Computed values

* monoclinic BiGaO₃ in Cm: DD-r²SCANH with spin-orbit coupling theoretical band gap 3.63 eV
* trigonal CuZn₂InO₄ in P3̄m1: r2SCAN theoretical band gap 0.69 eV